Computed values

HSE06 gives a (100) slab of Ge3Si [P2_1/m] (H-terminated 13.7 Å slab) a slab thickness between the outermost non-H nuclei of 12.48 Å and a shortest distance between non-H atoms of 2.389 Å.
HSE06 gives a (100) slab of Si [C2/m] (H-terminated 12.0 Å slab) a slab thickness between the outermost non-H nuclei of 10.51 Å and a shortest distance between non-H atoms of 2.334 Å.
HSE06 gives a (100) slab of Ge2Si5 [C2/m] (H-terminated 15.7 Å slab) a slab thickness between the outermost non-H nuclei of 14.63 Å and a shortest distance between non-H atoms of 2.349 Å.
r2SCAN gives a (101) slab of Ge2Si [I4_1/amd] (H-terminated 3.9 Å slab) a slab thickness between the outermost non-H nuclei of 2.812 Å and a shortest distance between non-H atoms of 2.377 Å.
HSE06 predicts that a (100) slab of Si3Ge2Sn [I-4m2] (H-terminated 6.0 Å slab) has a slab thickness between the outermost non-H nuclei of 4.122 Å and a shortest distance between non-H atoms of 2.350 Å.
HSE06 predicts that a (001) slab of Ge3Si2 [I4_1/amd] (H-terminated 7.0 Å slab) has a slab thickness between the outermost non-H nuclei of 5.563 Å and a shortest distance between non-H atoms of 2.387 Å.
r2SCAN predicts that a (100) slab of SnGe3 [C2] (H-terminated 4.2 Å slab) has a slab thickness between the outermost non-H nuclei of 2.175 Å and a shortest distance between non-H atoms of 2.428 Å.
PBEsol gives the (100) surface of Sn2GeSi2 [C2/m] (10.4 Å film, hydrogen-capped) a slab thickness between the outermost non-H nuclei of 8.289 Å and a shortest distance between non-H atoms of 2.337 Å.
HSE06 predicts that the (100) surface of SnGe4Si [I-4m2] (4.1 Å film, hydrogen-capped) has a slab thickness between the outermost non-H nuclei of 2.189 Å and a shortest distance between non-H atoms of 2.383 Å.
HSE06 predicts that a (101) slab of Ge [P4_2/mnm] (H-terminated 9.7 Å slab) has a slab thickness between the outermost non-H nuclei of 7.595 Å and a shortest distance between non-H atoms of 2.439 Å.